YScAsTe (Cm); r2SCAN meta-GGA; mean interatomic distance between scandium and its 6 nearest neighbouring atoms 2.898 Å; mean interatomic distance between yttrium and its 6 nearest neighbouring atoms 2.969 Å
Mg3AuZn2 (P4/mmm); r2SCAN meta-GGA; DOS within ~0.2 eV of EF 0.267 states/eV per atom
Cu2GeSSe2 (Imm2), (100) slab, film thickness 11.7 Å; DFT (PBEsol); surface formation energy 0.41 J/m2
1T-HfS2, Er_Hf center, on 1 of 9 sublattice sites; r²SCAN+D3(BJ) (remark: doubtful); net spin magnetization integrated over the cell 2.919 μ_B; maximum spin magnetic moment on a single atom 2.907 μ_B
VMn3Te8, neutral vanadium on the Mn site in a sheet, periodic cell with 36 atoms; HSE06 hybrid DFT (remark: doubtful: the moment doesn't fit the electron count, so bands are partly filled on this k-mesh); calculated highest occupied to lowest unoccupied eigenvalue gap 0.000 eV; net spin magnetization integrated over the cell 30.94 μ_B; maximum spin magnetic moment on a single atom 3.954 μ_B
Cu8Ge (I4/mmm), (100) surface, 15.3 Å film; r²SCAN+SOC; E_vac − EF 4.33 eV
Sn12GeSiO16 (P3m1); GW (G0W0 from HSE06); calculated largest energy gap near the Fermi level 3.198 eV; calculated highest occupied to lowest unoccupied eigenvalue gap 3.198 eV
B2 CoSi, In_Co center, dopant: In, 6.25%; PBEsol+DMFT; largest persistent d-electron local moment in the paramagnet 0.240 μ_B; highest instantaneous on-site magnetic moment of the d electrons 1.330 μ_B
HfFeRhAl (F-43m), (110) surface, 4.3 Å film; DFT (PBEsol); surface formation energy 2.22 J/m2
EuAu2Ge2 (I4/mmm); r2SCAN meta-GGA; net spin moment 1.37 Bohr magnetons per atom
Nb3V2C2N3 (P3m1); r2SCAN meta-GGA; DOS within ~0.4 eV of EF 0.505 states/eV per atom
zircon-type CeSiO4, (110) slab, film thickness 4.9 Å; HSEsol; valence band maximum below the vacuum level 8.39 eV
Hf3MnIr2 (P4/mmm), neutral B_i center, supercell size: 24 atoms, reference: pure elements; DFT (PBEsol); formation energy 0.34 eV
tau-MnAl (P4/mmm), Bi substituting for Mn, 1 in 16; PET-OMat-S (machine-learned potential); ΔE_sub 3.67 eV
La2Ag2Sn3 (P21/m); SG4; DOS within ~0.4 eV of EF 0.340 states/eV per atom
W2STe3 (Pmn21); vdW-DF3-opt1; calculated largest energy gap near the Fermi level 0.657 eV; calculated highest occupied to lowest unoccupied eigenvalue gap 0.657 eV